Calculated properties

trigonal Sn3Au3NiIn2 (space group P3m1, No. 156) / r²SCAN / ΔE_f -0.07 eV atom⁻¹
orthorhombic ZnPd2Ba (space group Pmmn, No. 59) / SevenNet-l3i5 (machine-learned potential) / ΔE_f -0.57 eV atom⁻¹
orthorhombic ordered HgSe0.125Te0.875 (space group Pmm2, No. 25) / r2SCAN+D4+SOC / ΔE_f -0.21 eV atom⁻¹
rhombohedral K2O (space group R-3m, No. 166) / DFT-LDA (remark: doubtful: it relaxed to a cell whose proportions differ from the given one's by over 8%) / ΔE_f -1.24 eV atom⁻¹; vs measured: K2O (Fm-3m): formation enthalpy = -86 kcal/mol (298 K)
Mn2Ir4InAl (space group P4/mmm) / r²SCAN / ΔE_f -0.51 eV atom⁻¹
TiCo5 (space group Cm) / GGA-PBEsol / ΔE_f -0.07 eV atom⁻¹
orthorhombic Ti6Sc2AsP3 (space group Amm2, No. 38) / r²SCAN / ΔE_f -1.13 eV atom⁻¹
C20H10N4S2 (space group P-1) / r2SCAN+D3(BJ) (remark: doubtful: it includes the strain energy of another functional's geometry) / ΔE_f 0.05 eV atom⁻¹
MnTiCl6 (space group R-3) / DFT-LDA (remark: doubtful: it includes the strain energy of another functional's geometry) / ΔE_f -1.45 eV atom⁻¹
monoclinic BiSnCoSb (space group Pm, No. 6) / MACE-MPA-0 (machine-learned potential) / ΔE_f 0.30 eV atom⁻¹
tetragonal CdSc2CSn (space group P4/mmm, No. 123) / HSE (remark: doubtful: it includes the strain energy of another functional's geometry) / ΔE_f -0.42 eV atom⁻¹
trigonal In3CuSc2 (space group P3m1, No. 156) / DFT-LDA / ΔE_f -0.42 eV atom⁻¹
tetragonal Cu2GaYO2Se2 (space group P4mm, No. 99) / GGA-PBEsol / ΔE_f -1.33 eV atom⁻¹
hexagonal InTa4C2As (space group P-6m2, No. 187) / PET-OMat-S (machine-learned potential) / ΔE_f -0.51 eV atom⁻¹
tetragonal Bi4Hf5 (space group I4/m, No. 87) / MACE-MPA-0 (machine-learned potential) / ΔE_f -0.18 eV atom⁻¹
tetragonal Pt7Mn (space group I4/mmm, No. 139) / r²SCAN (remark: doubtful: it includes the strain energy of another functional's geometry) / ΔE_f -0.26 eV atom⁻¹
Li2SrSnSe4 (space group I-42m) / HSE (remark: doubtful: it includes the strain energy of another functional's geometry) / ΔE_f -1.28 eV atom⁻¹
tetragonal OsCs2Cl2Br4 (space group I4/mmm, No. 139) / SevenNet-0 (machine-learned potential) / ΔE_f -1.16 eV atom⁻¹
Mn5Te4 (space group I4/m) / GGA-PBEsol / ΔE_f -0.05 eV atom⁻¹
tetragonal AlMg3Ba4 (space group P4/mmm, No. 123) / HSE / ΔE_f -0.06 eV atom⁻¹
orthorhombic Co5RhMo2 (space group Amm2, No. 38) / PET-OMat-S (machine-learned potential) / ΔE_f -0.08 eV atom⁻¹
Zr3Pt2NiGe3 (space group P3m1) / GGA-PBEsol / ΔE_f -0.95 eV atom⁻¹
Sb3Al2N3P2 (space group Cm) / PET-OMat-S (machine-learned potential) / ΔE_f -0.09 eV atom⁻¹
trigonal Ce2GeBr2 (space group P-3m1, No. 164) / MS0 (remark: doubtful: it includes the strain energy of another functional's geometry) / ΔE_f -1.54 eV atom⁻¹